Calculated properties

Calculations on a C atom (in C4H12NSi; bonded to 2 H, N and C; one of 2 alike) of the adsorbed product of the step O-H* + SiH2(NEt2)2 → O-SiH2(NEt2)* + HNEt2 on hydroxylated monoclinic HfO2(-111) surface (2.3 terminal OH/nm², 2.3 bridging OH/nm²) (coverage 0.76 per nm²) with PBEsol ΔSCF on r2SCAN+rVV10 geometries (remark: not checked against measurements; the product may have lower forms) yield a C 1s core-level shift (CLS) vs. gas-phase BDEAS C bonded to 2 H, N and C of -0.78 eV. Calculations on gaseous Mo(OAc)2 (name: bis(acetato)molybdenum) with binary-encounter-Bethe (BEB) theory on G0W0 levels//ωB97X-D3(BJ) (remark: not checked against measurements) yield an electron-impact TICS at 10 eV of 0.471 Å², an electron-impact TICS at 12 eV of 1.20 Å², an electron-impact TICS at 15 eV of 3.13 Å², an electron-impact TICS at 20 eV of 7.38 Å², an electron-impact TICS at 30 eV of 13.8 Å² and an electron-impact TICS at 50 eV of 19.6 Å². Calculations on the band of the W-C stretch of CH bonded to two C and W (mixed with the symmetric W-C stretch of CH bonded to two C and two W; C-C stretch of CH bonded to two C and W; the lower in wavenumber of 2 such; one mode per cell) at the reacting site after the step RuCp2 → Ru(C5H5)* + C5H5* on bare W(110) (1.1 nm² cell) with r2SCAN+rVV10 (remark: the product may have lower forms) yield a mean internuclear distance r of the bonds taking part in the stretch of 2.142 Å, a Cartesian interatomic force constant along the bond of 9.2 eV/Å² and a share of the assigned vibration in the band of 43 %. With r²SCAN, we obtain for Be impurity in Nb2N (space group P-31m) (rich limits set by the pure elements or spontaneous vacancies, ignoring other compounds) (remark: this method missed its lab check) a Q (V_Nb mechanism, equilibrium, Nb-rich, from the most stable site) of 6.83 eV and a N-rich equilibrium activation enthalpy of diffusion via V_Nb, with its most stable site as the zero of energy of 3.68 eV.